Simulation summary

| Crystal | Space group | Case | Functional | Result |
|---|---|---|---|---|
| Ta₅P₆ | No. 193 | - | GGA-PBEsol | N(E) within ~0.4 eV of EF 0.395 states/eV per atom |
| beta-Ge3N4 | P63/m | started as P63/m | GGA-PBE | cell volume per atom 12.7 Å³/atom |